Calculated properties

Compound, Symmetry, System, Method, Computed minimum direct band gap [eV], measured
vacancy-ordered double perovskite cesium hexachlorotellurate(1 1 1) slab, Fm-3m, 12.5-Å-thick slab, PBEsol, 2.889, -
rhombohedral In2TeSe, R3m, "freestanding sheet, layer count 2", PBE+D3(BJ), 0.907, -
zinc-blende HgSe, F-43m, "(110) surface, 13.0 Å film", r2SCAN, 0.517, bulk HgSe (F-43m): band gap = 0.0 eV (zero-gap material)
tetragonal Cd3STe2, I-4m2, -, PBE, 0.464, -